First-principles data

C10H11N3O3 (space group Cc, monoclinic)
functional: r²SCAN+rVV10
electrons per atom (filled shells, N 2p): 3.2
band centre from the valence band top (filled shells, N 2p): -5.13 eV

Hg(PF6)Br (space group P1, triclinic)
functional: r²SCAN+rVV10
electrons per atom (filled shells, F 2p): 5.6
band centre from the valence band top (filled shells, F 2p): -3.72 eV